Calculated properties

restructured bare (001) surface of monoclinic HfO2 following exchange of 0.9 oxygen atoms per nm² for 2 F apiece, A = 1.05 nm² per surface cell by r2SCAN+rVV10 (remark: a rebuilt layer, which a real surface needn't reach; from a provisional projection) => mean ICOHP of the intact Hf–O back bonds before modification, for surface Hf bonded to 1 F of the added atoms -4.98 eV, ⟨ICOHP⟩ of intact Hf–O backbonds, after modification, surface Hf with 1 added F -5.00 eV
pristine rutile TiO2(110) after adsorption of 3.5 HF/nm², A = 1.15 nm² per surface cell by r2SCAN+rVV10 (remark: a rebuilt layer, which a real surface needn't reach; from a provisional projection; sensitive to the slab's thickness) => mean ICOHP of the intact Ti–O back bonds before modification, for surface Ti bonded to 1 F of the added atoms -4.09 eV, ⟨ICOHP⟩ of intact Ti–O backbonds, after modification, surface Ti with 1 added F -4.21 eV
(10-10)-oriented wurtzite ZnO with 0.7 HBr/nm² adsorbed on a previously adsorbate-free surface, A = 1.34 nm² per surface cell by r2SCAN+rVV10 (remark: from a provisional projection) => mean ICOHP of the intact Zn–O back bonds before modification, for surface Zn bonded to 1 Br of the added atoms -2.41 eV, ⟨ICOHP⟩ of intact Zn–O backbonds, after modification, surface Zn with 1 added Br -1.94 eV
amorphous InGaZnO4 with 12.0 HCl nm⁻² adsorbed on the clean surface, A = 1.16 nm² per surface cell by r2SCAN+rVV10 (remark: a rebuilt layer, which a real surface needn't reach; from a provisional projection; one patch of a glass that a learned potential made) => mean ICOHP of the intact In–O back bonds before modification, for surface In bonded to 1 Cl of the added atoms -3.81 eV, ⟨ICOHP⟩ of intact In–O backbonds, after modification, surface In with 1 added Cl -3.99 eV
(010)-oriented β-Ga2O3 with a hydroxylated surface (5.8 terminal and 5.8 bridging OH/nm² before exchange) on which chlorine has displaced 11.6 OH/nm², A = 1.37 nm² per surface cell by r2SCAN+rVV10 (remark: a rebuilt layer, which a real surface needn't reach; from a provisional projection) => mean ICOHP of the intact Ga–O back bonds before modification, for surface Ga bonded to 1 Cl of the added atoms -5.34 eV, ⟨ICOHP⟩ of intact Ga–O backbonds, after modification, surface Ga with 1 added Cl -5.33 eV
surface-hydroxylated (111)-oriented MgO with 13.1 OH/nm² in bridging positions, modified by adsorption of 6.6 HF/nm², A = 0.92 nm² per surface cell by r2SCAN+rVV10 (remark: a rebuilt layer, which a real surface needn't reach; from a provisional projection) => mean ICOHP of the intact Mg–O back bonds before modification, for surface Mg bonded to 1 F of the added atoms -1.42 eV, ⟨ICOHP⟩ of intact Mg–O backbonds, after modification, surface Mg with 1 added F -1.42 eV
amorphous Al2O3 with 14.4 HCl nm⁻² adsorbed on the clean surface, A = 1.11 nm² per surface cell by r2SCAN+rVV10 (remark: a rebuilt layer, which a real surface needn't reach; from a provisional projection; one patch of a glass that a learned potential made) => mean ICOHP of the intact Al–O back bonds before modification, for surface Al bonded to 1 Cl of the added atoms -6.20 eV, ⟨ICOHP⟩ of intact Al–O backbonds, after modification, surface Al with 1 added Cl -5.40 eV
Cl-substituted bixbyite In2O3(111) (initially bare, 0.6 O nm⁻² replaced, 2 Cl for each), A = 1.78 nm² per surface cell by r2SCAN+rVV10 (remark: from a provisional projection) => mean ICOHP of the intact In–O back bonds before modification, for surface In bonded to 1 Cl of the added atoms -3.39 eV, ⟨ICOHP⟩ of intact In–O backbonds, after modification, surface In with 1 added Cl -3.54 eV
initially bare rutile SnO2(110), after replacing 4.7 O per nm² by 2 Cl each, 1.29 nm² cell by r2SCAN+rVV10 (remark: from a provisional projection; sensitive to the slab's thickness) => mean ICOHP of the intact Sn–O back bonds before modification, for surface Sn bonded to 1 Cl of the added atoms -5.00 eV, ⟨ICOHP⟩ of intact Sn–O backbonds, after modification, surface Sn with 1 added Cl -4.36 eV
initially bare RuO2(110) after substitution of 7.7 O per nm², each by 2 Cl, A = 1.18 nm² per surface cell by r2SCAN+rVV10 (remark: a rebuilt layer, which a real surface needn't reach; from a provisional projection; its electronic state is in doubt) => mean ICOHP of the intact Ru–O back bonds before modification, for surface Ru bonded to 2 Cl of the added atoms -3.93 eV, ⟨ICOHP⟩ of intact Ru–O backbonds, after modification, surface Ru with 2 added Cl -4.17 eV
hydroxylated monoclinic ZrO2(-111), with 4.5 bridging OH per nm², after replacing 1.5 OH per nm² by Cl, A = 1.33 nm² per surface cell by r2SCAN+rVV10 (remark: from a provisional projection) => mean ICOHP of the intact Zr–O back bonds before modification, for surface Zr bonded to 1 Cl of the added atoms -3.87 eV, ⟨ICOHP⟩ of intact Zr–O backbonds, after modification, surface Zr with 1 added Cl -3.98 eV
silanol-terminated α-cristobalite SiO2(101) (4.9 single silanols/nm²) with 4.9 OH/nm² replaced by F, A = 1.63 nm² per surface cell by r2SCAN+rVV10 (remark: from a provisional projection) => mean ICOHP of the intact Si–O back bonds before modification, for surface Si bonded to 1 F of the added atoms -8.98 eV, ⟨ICOHP⟩ of intact Si–O backbonds, after modification, surface Si with 1 added F -9.10 eV
fluorine-modified α-MoO3(010) (0.8 O/nm² of the bare surface replaced, each by 2 F), A = 1.29 nm² per surface cell by r2SCAN+rVV10 (remark: from a provisional projection; the slab may be too thin) => mean ICOHP of the intact Mo–O back bonds before modification, for surface Mo bonded to 1 F of the added atoms -5.66 eV, ⟨ICOHP⟩ of intact Mo–O backbonds, after modification, surface Mo with 1 added F -5.77 eV